{"formula": "GaB2P3", "sg": "Cm", "case": "Sn substituting for P (site 2 of 6), 1 in 12", "xc": "PBEsol", "substitution energy [eV]": 2.2}
{"formula": "PtTa2S4Se2", "case": "P substituting for Se in a sheet, 1 in 10", "xc": "HSE06", "remark": "doubtful: it includes the strain energy of another functional's geometry", "substitution energy [eV]": 1.4}
{"formula": "monoclinic CsTaP2O8", "sg": "#12", "case": "F_O defect (site 2 of 3), sublattice concentration 1/24", "xc": "SevenNet-l3i5 (machine-learned potential)", "substitution energy [eV]": 0.2}
{"formula": "Mg2Zn3O5", "sg": "Cm", "case": "Mn substituting for Zn (site 1 of 2), 1 in 9", "xc": "PBEsol", "remark": "doubtful: it relaxed to a cell whose proportions differ from the given one's by over 8%", "substitution energy [eV]": 0.5}
{"formula": "monoclinic LaZr2CrN4", "sg": "#11", "case": "P_N defect (next to 1 Cr), sublattice concentration 1/16", "xc": "vdW-DF-cx", "remark": "doubtful: it includes the strain energy of another functional's geometry", "substitution energy [eV]": 3.2}
{"formula": "rhombohedral Ag5Cu4", "sg": "#146", "case": "Cd_Ag defect (site 1 of 3), sublattice concentration 1/20", "xc": "MS0", "remark": "doubtful: it includes the strain energy of another functional's geometry", "substitution energy [eV]": -0.2}
{"formula": "Bi2CuO4", "sg": "P4/ncc", "case": "Zn substituting for Bi, 1 in 8", "xc": "PBEsol", "remark": "not the ground state; doubtful", "substitution energy [eV]": 0.6}
{"formula": "ScAuAl", "sg": "P-62c", "case": "Pd substituting for Au (next to 6 Al and 3 Sc), 1 in 12", "xc": "r²SCAN", "substitution energy [eV]": -0.4}
{"formula": "zinc-blende InN", "case": "F_N defect, sublattice concentration 1/16", "xc": "optB88-vdW", "remark": "doubtful: it includes the strain energy of another functional's geometry", "substitution energy [eV]": -2.0}
{"formula": "orthorhombic Sr2PdAuIn4", "sg": "#38", "case": "Ni_Pd defect, sublattice concentration 1/4", "xc": "PBEsol", "substitution energy [eV]": 1.1}
{"formula": "InGeO3", "sg": "P-31m", "case": "Sb substituting for Ge, 1 in 6", "xc": "PBEsol+D3", "remark": "doubtful: it includes the strain energy of another functional's geometry", "substitution energy [eV]": 2.2}
{"formula": "rhombohedral KNa2SbCl6", "sg": "#146", "case": "Sr_Na defect (site 1 of 2), sublattice concentration 1/8", "xc": "PBEsol+D3", "remark": "doubtful: it includes the strain energy of another functional's geometry", "substitution energy [eV]": -0.8}
{"formula": "tetragonal ZrPt5As", "sg": "#123", "case": "Si_As defect, sublattice concentration 1/4", "xc": "r2SCAN+D3(BJ)", "substitution energy [eV]": -1.7}
{"formula": "trigonal Zr6Bi2As", "sg": "#157", "case": "Hf_Zr defect (11-fold site), sublattice concentration 1/18", "xc": "MACE-MPA-0 (machine-learned potential)", "substitution energy [eV]": 0.3}
{"formula": "TiO2-II", "sg": "Pbcn", "case": "P substituting for Ti, 1 in 16", "xc": "GAM", "remark": "doubtful: it includes the strain energy of another functional's geometry", "substitution energy [eV]": 4.4}
{"formula": "tetragonal SrCuGe", "sg": "#129", "case": "Au_Cu defect, sublattice concentration 1/8", "xc": "LDA", "remark": "doubtful: it includes the strain energy of another functional's geometry", "substitution energy [eV]": -0.4}
{"formula": "tetragonal Ta4AlGe", "sg": "#97", "case": "As_Ge defect, sublattice concentration 1/4", "xc": "r2SCAN+SOC", "remark": "doubtful: it includes the strain energy of another functional's geometry", "substitution energy [eV]": -0.1}
{"formula": "eta-carbide Nb3Cr3C", "case": "Ta_Nb defect, sublattice concentration 1/12", "xc": "AM05", "remark": "doubtful: it includes the strain energy of another functional's geometry", "substitution energy [eV]": -0.2}
{"formula": "cubic BaIrP", "sg": "#198", "case": "C_P defect, sublattice concentration 1/16", "xc": "PET-OMat-S (machine-learned potential)", "substitution energy [eV]": 3.3}
{"formula": "triclinic Cu2ZnSnSSe3", "sg": "#1", "case": "Br_S defect, sublattice concentration 1/4", "xc": "HSE06", "remark": "doubtful: it includes the strain energy of another functional's geometry", "substitution energy [eV]": 1.0}
{"formula": "geikielite (MgTiO3)", "sg": "R-3", "case": "Ir substituting for Ti, 1 in 8", "xc": "HSE06", "remark": "doubtful: it includes the strain energy of another functional's geometry", "substitution energy [eV]": 8.5}
{"formula": "orthorhombic Mg14YSn", "sg": "#38", "case": "Ag_Mg defect (site 4 of 7), sublattice concentration 1/42", "xc": "HSE06", "substitution energy [eV]": -0.3}
{"formula": "orthorhombic LaInOSe2", "sg": "#39", "case": "Lu_La defect, sublattice concentration 1/8", "xc": "PBEsol", "substitution energy [eV]": 0.6}
{"formula": "orthorhombic Yb5Cu2Cd", "sg": "#69", "case": "Hf_Yb defect (3-fold site), sublattice concentration 1/20", "xc": "PBEsol", "remark": "doubtful", "substitution energy [eV]": 1.1}
{"formula": "monoclinic Rh4Ge3Si", "sg": "#6", "case": "Pb_Ge defect (site 3 of 3), sublattice concentration 1/12", "xc": "N12", "remark": "doubtful: it includes the strain energy of another functional's geometry", "substitution energy [eV]": 1.9}
{"formula": "MgCd7Te8", "sg": "I-42m", "case": "V substituting for Cd (site 3 of 3), 1 in 14", "xc": "r²SCAN", "substitution energy [eV]": 0.9}
{"formula": "tetragonal Sn3Si5Ge8", "sg": "#82", "case": "Ga_Si defect (site 2 of 3), sublattice concentration 1/10", "xc": "r2SCAN+rVV10", "substitution energy [eV]": 0.1}
{"formula": "ScCuIn", "sg": "P63/mmc", "case": "Nb substituting for Sc, 1 in 12", "xc": "LDA", "remark": "doubtful: it includes the strain energy of another functional's geometry", "substitution energy [eV]": 1.2}
{"formula": "triclinic Cd5SSeTe3", "sg": "#1", "case": "In_Cd defect (next to 1 S, 2 Se and 1 Te), sublattice concentration 1/15", "xc": "PET-MAD-S 1.6 (machine-learned potential)", "substitution energy [eV]": 0.5}
{"formula": "Pt3Pd7", "sg": "P-1", "case": "Ag substituting for Pd (site 1 of 4), 1 in 21", "xc": "r²SCAN", "substitution energy [eV]": 0.0}
{"formula": "trigonal In5GaAs6", "sg": "#156", "case": "P_As defect (site 6 of 6), sublattice concentration 1/18", "xc": "MS1", "remark": "doubtful: it includes the strain energy of another functional's geometry", "substitution energy [eV]": 0.1}
{"formula": "scheelite-type YVO4", "sg": "I41/a", "case": "Lu substituting for Y, 1 in 8", "xc": "PBEsol", "substitution energy [eV]": 0.3}